[LDA+U] MnHfF6 in Fm-3m, cubic, collinear uudd ordering: net magnetization = 0.00 μB/atom